Ca3PdZn8 [No. 166]
functional: r2SCAN
worst-axis ρ0λ: 17.4 ×10⁻¹⁶ Ω m²

Ba2Au5Ga5 [No. 38]
functional: r2SCAN
imaginary part of the dielectric constant due to interband transitions at 0.5 eV: 48
imaginary part of the dielectric constant due to interband transitions at 0.75 eV: 48
imaginary part of the dielectric constant due to interband transitions at 1 eV: 35
imaginary part of the dielectric constant due to interband transitions at 1.25 eV: 34
imaginary part of the dielectric constant due to interband transitions at 1.5 eV: 34
imaginary part of the dielectric constant due to interband transitions at 2 eV: 25

CsSb2F7 [No. 15]
functional: r2SCAN
bulk-to-shear modulus ratio: 1.86
longitudinal sound velocity: 2.58 km s⁻¹
sound velocity vT (shear mode): 1.44 km s⁻¹
Debye sound velocity vD: 1.61 km s⁻¹
θD: 181 K
minimum lattice thermal conductivity: 0.44 W/mK

Zr2Pd9Ga [No. 123]
functional: r2SCAN
cell volume per atom: 16 Å³/atom

Ba2Au3GaSb4 [No. 115]
functional: r²SCAN+rVV10
Vzz(Ba): -1.54 ×10²¹ V/m²
barium electric field gradient (EFG) asymmetry parameter: 0.09
absolute value of the nuclear quadrupole coupling constant of barium: 8.78 MHz
highest Ba NQR frequency: 4.39 MHz
Vzz(Ga): -5.17 ×10²¹ V/m²
gallium electric field gradient (EFG) asymmetry parameter: 0.00

BaSr2In2O6 [No. 107]
functional: r2SCAN
5p orbital population per Ba atom (occupied states): 5.9
occupied Ba 5p band center relative to the valence band maximum: -11.03 eV
5s orbital population per In atom (occupied states): 0.6
occupied In 5s band center relative to the valence band maximum: -5.12 eV
5p orbital population per In atom (occupied states): 0.8
occupied In 5p band center relative to the valence band maximum: -2.95 eV

CeAgTeS [No. 166]
functional: r²SCAN+rVV10
occupied Te 5s band center relative to the valence band maximum: -11.81 eV
5p orbital population per Te atom (occupied states): 4.7
occupied Te 5p band center relative to the valence band maximum: -3.24 eV
3p orbital population per S atom (occupied states): 4.6
occupied S 3p band center relative to the valence band maximum: -3.47 eV

Ba2AuSn3 [Fmmm]
functional: r2SCAN
small-sphere absorption in water over the 400–700 nm range: 14 μm²/μm³
small-sphere absorption in water over the 700–1350 nm range: 5.1 μm²/μm³

Co5Ni2Ga [No. 38]
functional: r2SCAN
m(Ga): -0.05 Bohr magnetons

Zr5SbP2 [No. 140]
functional: r2SCAN
Vzz(Sb): 6.31 ×10²¹ V/m²
antimony electric field gradient (EFG) asymmetry parameter: 0.00
absolute value of the nuclear quadrupole coupling constant of antimony: 82.9 MHz
highest Sb NQR frequency: 24.9 MHz
Vzz(P): 2.32 ×10²¹ V/m²
phosphorus electric field gradient (EFG) asymmetry parameter: 0.19

Ca2ZrPd9 [P4/mmm]
functional: r2SCAN
Ca 3d partial density of states at the Fermi level per eV per Ca atom: 0.26
Zr 4d partial density of states at the Fermi level per eV per Zr atom: 0.48
Pd 4d partial density of states at the Fermi level per eV per Pd atom: 0.39

C18H10Br2Cl4N2 [P21/c]
functional: r²SCAN+rVV10
average Bader volume per C atom: 9.8 Å³
average Bader volume per H atom: 5.6 Å³
average Bader volume per N atom: 13.4 Å³
average Bader volume per Br atom: 37.3 Å³
average Bader volume per Cl atom: 29.1 Å³